DFT results

Compound  Symmetry  Functional  Result
MoRe2O9  P4/mmm  MACE-MPA-0 (machine-learned potential)  arithmetic mean of the Voigt and Reuss shear moduli 111.3 GPa; isotropic Young's modulus in the Voigt–Reuss–Hill (VRH) scheme 283.1 GPa; C11 550.5 GPa; C12 39.38 GPa; C13 34.54 GPa; C33 546.6 GPa
RbIn3Se2 (rubidium indium selenide)  P6/mmm, No. 191  PET-OMAD-S (machine-learned potential)  arithmetic mean of the Voigt and Reuss shear moduli 4.99 GPa; isotropic Young's modulus in the Voigt–Reuss–Hill (VRH) scheme 14.16 GPa; Hill-averaged Poisson ratio 0.418